Simulation summary

Calculations on K2SeBr6 in Fm-3m with PBE (remark: doubtful: it includes the strain energy of another functional's geometry) yield a formation energy of -0.98 eV atom⁻¹. Calculations on HfAlN (hafnium aluminum nitride) in Pmn21 with r2SCAN (remark: doubtful: it includes the strain energy of another functional's geometry) yield a formation energy of -0.89 eV atom⁻¹. Calculations on PdN6H12O4 in C2/m with r²SCAN+rVV10 (remark: doubtful: the cells may be in different spin or electronic states, so their differences needn't come from the stated change) yield a formation energy of -0.38 eV atom⁻¹. Calculations on ZnFePBr in Pm with PBE yield a formation energy of -0.10 eV atom⁻¹. Calculations on AgTlSe2 (silver thallium selenide) in I-4m2 with r²SCAN+rVV10 yield a formation energy of -0.03 eV atom⁻¹. Calculations on L21 AlRu2Nb with PBE yield a formation energy of -0.65 eV atom⁻¹. Calculations on Cu2NiSe3 in P-6m2 with SevenNet-0 (machine-learned potential) yield a formation energy of -0.12 eV atom⁻¹. With PBEsol, we obtain for PtAg3 in Pm-3m (remark: doubtful: it includes the strain energy of another functional's geometry) a formation energy of 0.04 eV atom⁻¹. With r2SCAN, we obtain for Zr3CN2 in C2/m (C2/m order with 50% unlike pairs) a formation energy of -1.73 eV atom⁻¹. With PBE, we obtain for AgLiCl2 (silver lithium chloride) in R-3m a formation energy of -1.12 eV atom⁻¹. With LAK, we obtain for Ta3WO8 (tantalum tungsten oxide) in Cmmm (remark: doubtful: it includes the strain energy of another functional's geometry) a formation energy of -2.66 eV atom⁻¹. With PET-OMat-S (machine-learned potential), we obtain for YScGa4Al2N8 in I-4m2 a formation energy of -0.90 eV atom⁻¹.